| Formula | Symmetry | System | Theory | Lattice thermal conductivity within one 100 nm grain (a) [W/(m K)] | Lattice thermal conductivity within one 100 nm grain (b) [W/(m K)] | Lattice thermal conductivity within one 100 nm grain (c) [W/(m K)] |
|---|---|---|---|---|---|---|
| rhombohedral Y₆RuO₁₂ | R3̄ | at 600 kelvin | r2SCAN meta-GGA | 1.6 | 1.6 | 1.9 |
| rhombohedral RbTmS₂ | R3̄m | at 600 kelvin | r²SCAN+rVV10 | 2.2 | 2.2 | 1.2 |
| orthorhombic Ca₄MgSi₂N₆ | Fddd | at 600 kelvin | r2SCAN meta-GGA | 3.3 | 1.7 | 1.7 |
| orthorhombic PbSbO₂Cl | Cmcm | at 300 kelvin | r2SCAN meta-GGA | 1.5 | 0.59 | 2.7 |
| orthorhombic La₃ScS₆ | Pnnm | at 300 kelvin | r2SCAN meta-GGA | 1.0 | 1.0 | 2.6 |
| trigonal BaSn(PO₄)₂ | P3̄ | at 600 kelvin | r2SCAN meta-GGA | 1.4 | 1.4 | 0.89 |
| orthorhombic YOF | Pnma | at 300 kelvin | r2SCAN meta-GGA | 5.1 | 6.3 | 5.8 |
| BaSc2S4 | Cmcm | at 600 K | r2SCAN meta-GGA | 1.7 | 0.90 | 1.3 |
| monoclinic Li₄Sr₃Si₂N₆ | C2/m | at 300 kelvin | r2SCAN meta-GGA | 2.5 | 2.3 | 2.7 |
| tetragonal LiSr₄Si₄N₈F | P4nc | at 600 kelvin | r2SCAN meta-GGA | 2.2 | 2.2 | 3.3 |
| orthorhombic MnSnO₄ | Cmmm | at 300 kelvin | r²SCAN+U | 20 | 14 | 31 |
| trigonal Er₂O₂S | P3̄m1 | at 300 kelvin | r2SCAN meta-GGA | 11 | 11 | 5.0 |
| monoclinic InSbSe₄ | P2/m | at 600 kelvin | r²SCAN+rVV10 | 0.36 | 2.6 | 2.2 |
| rhombohedral TlHoTe₂ | R3̄m | at 300 kelvin | r²SCAN+rVV10 | 1.1 | 1.1 | 0.78 |
| orthorhombic Bi₂WO₆ | Pca2₁ | at 300 kelvin | r2SCAN meta-GGA | 2.1 | 1.0 | 2.3 |
| monoclinic YAg₃P₂S₈ | C2/c | at 300 kelvin | r2SCAN meta-GGA | 0.47 | 0.53 | 0.60 |
| monoclinic NbOBr₂ | C2 | at 600 kelvin | r²SCAN+rVV10 | 0.58 | 6.2 | 3.8 |
| Cr2(PO4)(P2O7) | C2/c | at 300 K | r²SCAN+U | 3.0 | 3.3 | 4.2 |
| monoclinic CrSn(PO₄)₂ | P2₁/m | at 300 kelvin | r²SCAN+U | 3.0 | 3.3 | 2.7 |
| monoclinic HfSeS | P2₁/m | at 300 kelvin | r²SCAN+rVV10 | 6.5 | 7.3 | 0.90 |
| orthorhombic MnVO₄ | Imma | at 300 kelvin | r²SCAN+U | 13 | 9.5 | 2.9 |
| orthorhombic KTb₂CuS₄ | Cmcm | at 600 kelvin | r2SCAN meta-GGA | 1.8 | 0.78 | 0.95 |
| orthorhombic BaSrMgAs₂ | Cmc2₁ | at 300 kelvin | r²SCAN+rVV10 | 2.0 | 0.88 | 1.5 |
| orthorhombic Ca₃NbN₃ | Cmcm | at 600 kelvin | r2SCAN meta-GGA | 2.3 | 2.5 | 2.7 |